Simulation summary

low-density a-InGaZnO4 model with ρ = 5.24 g·cm⁻³, In atom (neighbours O at 2.09, 2.11, 2.19, 2.23 and 2.36 Å; nearest metal Ga at 2.90 Å; 2.26 Å from the defect) at an O vacancy (charge +2; the missing O was bonded to 1 In, 1 Ga and 2 Zn; nearest metals In at 2.3 Å, Zn at 2.4 Å, Zn at 2.5 Å, Ga at 2.8 Å and Zn at 3.4 Å) by r²SCAN (remark: not checked against measurements; a learned potential made the glass; without the cell's charged background, about 0.2 eV higher per unit of positive charge; with the core hole its sign may differ) => initial-state In 1s core-level binding energy shift relative to the In average in the defect-free film 0.97 eV, initial-state ΔBE(In 1s) vs. the same atom without the defect 0.67 eV
silicon(IV) oxide (SiO2), silicon recoil atom, α-quartz type, 4-fold O coordination, 180 atoms per supercell, 0 K, a single 29.7 eV knock-on event about 3° off the compression direction of one of the atom's bonds, at 3° to the vector to a bonded atom and 109° to the c axis, aimed 0.1 Å wide of the O atom 1.6 Å downrange by r²SCAN molecular dynamics => E_kin of the PKA at 36.74 fs 0.32 eV, E_kin of the PKA at 56.72 fs 0.16 eV, E_kin of the PKA at 81.52 fs 1.03 eV, E_kin of the PKA at 122.46 fs 0.37 eV, E_kin of the PKA at 185.75 fs 0.12 eV, E_kin of the PKA at 276.43 fs 0.02 eV
half-monolayer (2×1) phase of O in triply coordinated sites on Mo(110), Si atom (in C6H16NSi; bonded to 2 H and N, and to O of the surface) of reacted SiH3(NiPr2) (split into C6H16NSi (on O) and H (on Mo)), adsorption density 0.89 nm⁻² by RPBE ΔSCF on r²SCAN+rVV10 geometries (remark: its lab check passed, but had no case like this; other products may be lower) => EB(Si 2p3/2) (EF = 0, calibrated to one experimental line) 101.27 eV
hydroxylated monoclinic HfO2(-111), with 2.3 terminal OH and 2.3 bridging OH per nm², C atom (in C3H8HfN; bonded to 3 H and N) of the adsorbed product of the step O-H* + (O)2Hf(NEtMe)2* → (O)3Hf(NEtMe)* + HNEtMe (earlier: Hf(NEtMe)4 binds at O-H and loses NEtMe as HNEtMe, then the grafted group loses NEtMe as HNEtMe to another O-H), coverage 0.76 per nm² by r²SCAN ΔSCF on r²SCAN+rVV10 geometries (remark: its lab check passed, but had no case like this; the product may have lower forms) => C 1s core-level binding energy (CLBE, from the surface's pre-adsorption vacuum level, aligned to one measured peak) 290.78 eV